{"compound": "hydroxylated w-ZnO(0001) with a bridging OH coverage of 5.6 nm⁻²", "system": "surface Zn atom (bonded to H and 3 O; 1.2 Å below the adsorbate-free surface's top heavy atom) beside reacted trisilylamine (split into H8NSi3 (on O and Zn) and H (on Zn)), coverage 0.92 per nm²", "method": "PBEsol ΔSCF on r²SCAN+rVV10 geometries", "remark": "its lab check passed, but had no case like this; the slab has an unscreened polarization field; the slab's own field lowers the top's lines by roughly 0.2 eV against the substrate's; its calibration, in a metal, may not carry over; other products may be lower", "binding energy Eb of the zinc 2p3/2 level with respect to the vacuum level of the surface without adsorbates (calibrated to one measured line) [eV]": 1024.09}
{"compound": "OH-terminated amorphous InGaZnO4 (6.9 OH nm⁻²)", "system": "surface Zn atom (bonded to 4 O; 2.5 Å below the adsorbate-free surface's top heavy atom) beside the adsorbed product of the step O-HfCl3* + H2O → O-HfCl2(OH)* + HCl (earlier: HfCl4 binds at O-H and loses Cl as HCl), coverage 0.86 per nm²", "method": "PBEsol ΔSCF on r²SCAN+rVV10 geometries", "remark": "its lab check passed, but had no case like this; one small patch, and a learned potential made the glass; the surface is metastable, as it has a lower form; its calibration, in a metal, may not carry over; the product may have lower forms", "binding energy Eb of the zinc 2p3/2 level with respect to the vacuum level of the surface without adsorbates (calibrated to one measured line) [eV]": 1025.89}